## bare InP(110), Ti atom (in Cl3Ti; bonded to 3 Cl, and to P of the surface) of the adsorbed product of the step TiCl4 → TiCl3* + Cl*, coverage 0.68 per nm²
r²SCAN ΔSCF on r²SCAN+rVV10 geometries results
remark: not checked against measurements; the product may have lower forms; less sure for a transition metal in a compound
Ti 2p3/2 initial-state shift vs. Ti bound to 4 Cl in TiCl4(g): -0.48 eV